Calculated properties

| Compound | Symmetry | System | Method | Remark | Result |
|---|---|---|---|---|---|
| amorphous InGaZnO4 with 6.9 OH per nm² | - | band of the skeletal bend at C bonded to three C and N (mixed with the rock of CH3 bonded to C; the 2nd highest in wavenumber of 3 such; one mode per cell) at the reacting site before the step O-SiH2(NHtBu)* + H2O → O-SiH2(OH)* + tBuNH2 (earlier: SiH2(NHtBu)2 binds at O-H and loses NHtBu as tBuNH2), 1.2 nm² cell | PBEsol | such values missed their lab check in r2SCAN+rVV10; one small patch, and a learned potential made the glass | harm. freq. 377 cm⁻¹ |
| α-cristobalite SiO2(101) with 4.9 single silanols per nm² | - | band of the antisymmetric Hf-Cl stretch of Cl bonded to Hf (one mode per cell) at the reacting site after the step Zn-O-H* + HfCl4 → Zn-O-HfCl3* + HCl (earlier: ZnMe2 binds at O-H and loses Me as CH4, then H2O replaces the grafted group's Me with OH, releasing CH4), 1.6 nm² cell | PBEsol | the product may have lower forms | mean internuclear distance r of the bonds taking part in the stretch 2.318 Å |
| wurtzite ZnO | P63mc | Na on Zn's site next to Si on Zn's site, charge +1, C1 symmetry, local vibrational mode: the 3rd highest of 4 | r²SCAN | its lab check passed, but had no case like this | harm. freq. 816 cm⁻¹; harmonic LVM frequency ω with ³⁰Si instead of ²⁸Si as the defect Si atom 804 cm⁻¹ |
| amorphous In-Ga-Zn oxide (In:Ga:Zn = 2:3:1) | - | Ga atom (bonded to 4 O; 3.57 Å from the defect) at interstitial H (charge -1; as a hydroxyl; nearest metals Ga at 2.1 Å, Ga at 2.3 Å, In at 2.4 Å, Zn at 2.7 Å and Zn at 3.2 Å) | r²SCAN | such values missed their lab check; a learned potential made the glass; the structure isn't a minimum in HSE06; metals trap two of the electrons, and in HSE06 such forms are almost never as stable as charge +1 | nuclear quadrupole coupling constant C_Q of ⁷¹Ga 17.4 MHz; quadrupolar asymmetry parameter ηQ 0.62 |
| protonolysis reaction WO2Cl2(g) + PH3(g) → WO2(PH2)Cl(g) + HCl(g) | - | - | ωB97M-V//ωB97X-D3(BJ) | - | Eckart κ(T) for the highest transition state at T = 100 °C 1.4; Eckart κ(T) for the highest transition state at T = 200 °C 1.2; Eckart κ(T) for the highest transition state at T = 300 °C 1.2; Eckart κ(T) for the highest transition state at T = 400 °C 1.1 |
| AlGa3P4 | P-43m | Rh at the Ga position, ordered alloy | G0W0@r²SCAN + r²SCAN relaxation energies | less sure for a partly filled d or f shell; a lower state may be missing; not converged with the cell's size; not checked against measurements | E(+1/0) - E_VBM 0.76 eV |
| extra H atom placed interstitially in amorphous In-Ga-Sn-Zn oxide with In:Ga:Sn:Zn = 2:1:1:2 | - | structure 5, 145 atoms per cell | r²SCAN | a learned potential made the glass; not checked against measurements; the RPA puts such levels lower in energy | +1/-1 charge-state transition level measured downward from the CBM (each charge at its preferred site, non-hydride configurations excluded at -1) -1.21 eV; EC − ε(+1/-1) with each charge state at its lowest-energy site -0.73 eV |
| bare C54-TiSi2(001) | - | C atom (bonded to F, and to 2 Si and 2 Ti of the surface) of intact adsorbed CF, coverage 0.64 per nm² | PBEsol ΔSCF on r²SCAN+rVV10 geometries | its lab check passed, but had no case like this; the thin slab distorts; the surface is metastable, as it has a lower form; at best metastable, as a reacted form is lower | C 1s BE (vs. EF, one-point calibration to experiment) 284.95 eV |
| CuAu-I ordered GaInAs2 | - | Ru at the Ga position, overall spin moment 0 μB when the defect charge is +1, 1 μB when it is 0 | HSE06 | - | mass-weighted displacement ΔQ between charge states +1 and 0 3.35 amu^½ Å; maximum atomic displacement between charge states +1 and 0 0.14 Å |
| Mo (molybdenum) | Im-3m | interstitial N paired with Mn substituting for Mo, separated by 3.52 Å, 2 host atoms adjacent to both, 6 Mo around N, 108-site supercell | RPBE on rescaled r²SCAN geometries | not checked against measurements; the functionals find different magnetic states; the interaction reaches far, so further shells and periodic images may matter | Eb (positive if bound) 0.114 eV |
| clean (-111) face of HfO2 in the monoclinic phase | - | S atom (bonded to H and C, and to Hf of the surface; donating an H bond to O) of intact adsorbed BuSH, coverage = 0.76/nm2 | r²SCAN+rVV10 | - | d_S-H 1.38 Å; d_S-C 1.82 Å; S–Hf bond length to the surface 2.78 Å; H···acceptor distance of the hydrogen bond donated to O 1.87 Å; perpendicular height above the outermost heavy atom of the adsorbate-free substrate 1.6 Å |
| Ge(111) capped by a monolayer of H, one on each topmost Ge | - | etch step Br2(g) → Br (on a further Ge) + Br (on the site's own Ge), with the surface's Ge-Ge and Ge-Ge (the named bond) parted (the first reaction of Br2 near the Ge-Ge back bond of (*Ge)2GeBr2; once the site has reacted with 1 HBr), 1.25 nm² slab cell | transition-state theory on rev-vdW-DF2//r²SCAN+rVV10 | r2SCAN+rVV10 missed its lab check on barriers; a lower path may exist; another bond may react more easily | lg(r/s⁻¹) per free surface site at 25 °C, starting from the gas at a pressure of 1 Torr -0.2; lg(r/s⁻¹) per free surface site at 250 °C, starting from the gas at a pressure of 1 Torr 0.9; lg(r/s⁻¹) per free surface site at 600 °C, starting from the gas at a pressure of 1 Torr 1.7; log10 of the first-order rate constant in s⁻¹ for reaction of the adsorbed reactant at 25 °C 2.8; log10 of the first-order rate constant in s⁻¹ for reaction of the adsorbed reactant at 250 °C 7.1; log10 of the first-order rate constant in s⁻¹ for reaction of the adsorbed reactant at 600 °C 9.3 |
| vacancy-compensated Lu-doped Hf0.5Zr0.5O2 (monoclinic, P21/c) with 6.25% Lu on cation sites and 1.56% vacancies on O sites | - | in-plane lattice fixed to the polar phase's (111) plane at 0% biaxial strain, most stable orientation of this phase, one Hf15Zr15Lu2O63 special quasirandom structure | r²SCAN | not checked against measurements; the monoclinic phase is strongly distorted | energy above the polar Pca2_1 film 23.6 meV per formula unit |
| the transition state for diffusion of O into the Al/Co-terminated CoAl(110) surface | - | the most weakly bound atom of an adsorbed layer of 4.4 O atoms/nm² (3 per cell), with the others left on the surface, between its most stable site up to 2.15 Å deep and that 2.15 to 4.3 Å deep | rev-vdW-DF2 | - | maximal host-lattice displacement u_max produced jointly by all O atoms in the cell 0.51 Å; substrate distortion energy E_dist per cell from all oxygen atoms combined 1.95 eV |
| hafnon (hafnium orthosilicate) | - | B–Si defect pair (B_Si–Si_Hf), charge -2, spin 1/2, about Cs symmetry, nucleus: O with 1 Si at 1.60 Å and 1 Hf at 2.17 Å, 2.28 Å from the atom with the most spin | HSE06 | - | Fermi contact hyperfine coupling a_iso of ¹⁷O -115 MHz; axial component of the ¹⁷O hyperfine tensor, (A∥ − A_iso)/2 -8.24 MHz; quadrupolar coupling constant χ of oxygen-17 2.90 MHz; electric field gradient asymmetry parameter 0.43; integrated spin magnetization in the atom's Voronoi volume 0.070 electrons; l = 0 projected spin population in the atom's PAW sphere 0.013 electrons |
| Te on Se's site beside a vacancy of Se across the layer in free-standing monolayer 2H-WSe2 | - | - | r²SCAN+rVV10 | a lower bound, as the guest's own compounds aren't counted; not checked against measurements | neutral-state formation energy at W-rich chemical potentials, with solid tellurium as the Te source 2.23 eV; neutral-state formation energy at Se-rich chemical potentials, with solid tellurium as the Te source 3.86 eV |